Mo2Se3Te (space group P-3m1), point defect v_Te^×, 36-atom supercell, referenced to the pure elements / PET-OMat-S+D3(BJ) (machine-learned potential) / formation energy 2.53 eV
(0 1 0)-oriented AlBN2 surface (space group Pmc21), 20.1 Å slab / HSE / electron affinity 2.73 eV